{"formula": "hydroxylated α-cristobalite SiO2(101) with 4.9 single silanols per nm²", "case": "reaction O-MoOCl3* + H2S → O-MoOCl2(SH)* + HCl (co-reactant's ligand exchange; following O-H* + MoOCl4 → O-MoOCl3* + HCl; the grafted Mo is bonded to one O of the surface), periodic surface cell, 1.63 nm²", "xc": "ωB97M-V//r²SCAN+rVV10", "remark": "not checked against measurements", "E_ads before reaction (negative = bound) [eV]": -0.41, "overall reaction energy, from separated reactants to separated products [eV]": 0.20, "reaction energy from separated reactants to separated products, best site found [eV]": 0.18, "reaction energy from separated reactants to adsorbed products, before desorption [eV]": 0.06, "ΔE_des of the gaseous product [eV]": 0.15}
{"formula": "clean Si(001)-2×1 with −1.5% in-plane biaxial strain", "case": "reaction PH3(g) → PH2* + H* (dissociative adsorption) at the two atoms of one dimer (bare Si and bare Si), periodic surface cell, 2.29 nm²", "xc": "r²SCAN+rVV10", "remark": "not checked against measurements", "E_ads before reaction (negative = bound) [eV]": -1.30, "energy of reaction, from isolated reactants to product [eV]": -2.35}